Computed values

Compound  Space group  Theory  Plasma frequency [eV]  Root-mean-square Fermi velocity [×10⁵ m/s]  Product of electrical resistivity ρ and carrier mean free path λ [×10⁻¹⁶ Ω m²]  ω_p,min [eV]  Largest principal value of ω_p [eV]  Resistivity scaling figure of merit ρλ for the best axis [×10⁻¹⁶ Ω m²]
tetragonal Sc2ZnZr  P4/mmm, No. 123  DFT-r2SCAN  2.56  2.41  20.4  2.35  2.66  19.1